According to r2SCAN meta-GGA, an O atom (bonded to 2 In and 1 Ga; 3.55 Å from the defect) at interstitial H (charge +1; as a hydroxyl; nearest metals Ga at 2.5 Å, Ga at 2.5 Å, Zn at 2.6 Å, In at 2.7 Å and In at 2.7 Å) in amorphous In-Ga-Zn oxide (In:Ga:Zn = 2:1:2) (remark: such values missed their lab check; a learned potential made the glass; includes a lasting rearrangement of the glass) has a quadrupole coupling C_Q of ¹⁷O of 4.96 MHz and a field-gradient asymmetry η of 0.61.
At the HSE06 hybrid DFT level, Ag on Sn's site in rutile SnO2 (P42/mnm) (charge 0, spin 1/2, about C2h symmetry, nucleus: Sn with 6 O at 2.06 to 2.07 Å, 5.73 Å from the atom with the most spin, mean of 4 alike) shows a net spin on the atom (in its Voronoi cell) of 0.000 electrons.
According to r2SCAN meta-GGA, titania (I4_1/amd) (anatase structure, in tension along [110], other stresses relaxed) (remark: past the first instability in r2SCAN) has a transverse strain (perpendicular to the load and to [001], at 22.5% tensile strain) of -7.0 %, a transverse strain (perpendicular to the load and to [001], at 25% tensile strain) of -7.4 %, a transverse strain (perpendicular to the load and to [001], at 27.5% tensile strain) of -7.7 %, a transverse strain (perpendicular to the load and to [001], at 30% tensile strain) of -7.9 %, a transverse strain (perpendicular to the load and to [001], at 32.5% tensile strain) of -8.1 % and a transverse strain (perpendicular to the load and to [001], at 35% tensile strain) of -8.2 %.
At the HSE06 ΔSCF on r2SCAN geometries level, Ga on Si's site next to O on C's site in 4H-SiC (P63mc) (4H polytype, charge -1, on the C site with 4 Si at 1.89 Å and the Si site with 4 C at 1.89 to 1.90 Å, atom: O with 2 Si at 1.67 to 1.68 Å and 1 Ga at 2.25 Å, part of the defect) (remark: such values missed their lab check) shows a core-level O 1s binding-energy shift (relative to O on C's site at charge +2) of -3.25 eV.
At the r2SCAN meta-GGA level, silicon dioxide (P3_121) (α-quartz structure, in tension along [2-1-10], other stresses relaxed) (remark: past the first instability in r2SCAN) shows a transverse strain (perpendicular to the load and to [01-10], at 27.5% tensile strain) of -10.9 %.
At the HSE06 hybrid DFT level, an O vacancy near the interface in Hf0.5Zr0.5O2/SiO2/Si(001) (0.1 Å into the amorphous SiO2 from interface 2, the first interface of SiO2 with Hf0.5Zr0.5O2) (remark: one site in one model; this method missed its lab check) shows a transition level above valence band of Si (+2/+1) of 0.99 eV and a transition level above valence band of Si (+1/0) of 1.02 eV.
At the HSE06 hybrid DFT level, the Se_Si-B_Si complex in elemental silicon (charge 0, spin 1/2, about Cs symmetry, nucleus: Si with 3 Si at 2.34 to 2.35 Å and 1 Se at 2.51 Å, 4.02 Å from the atom with the most spin) (remark: probably depends on the cell's size; the isotropic part lacks core polarization) shows an isotropic ²⁹Si hyperfine coupling a of -18.1 MHz and an axial ²⁹Si hyperfine coupling b (A∥ = a + 2b) of -9.89 MHz.
At the LAK on r2SCAN geometries level, a Ga atom (bonded to 4 O; 2.51 Å from the defect) at interstitial H (charge -1; as a hydroxyl; nearest metals Ga at 2.5 Å, In at 2.7 Å, Ga at 2.8 Å, Ga at 3.0 Å and In at 3.1 Å) in amorphous indium-gallium oxide (1:2 In:Ga) (remark: such values missed their lab check; a learned potential made the glass; metals trap two of the electrons, and in HSE06 such forms are almost never as stable as charge +1; the sign means little, as η is near 1) shows a quadrupole coupling C_Q of ⁷¹Ga of -8.2 MHz.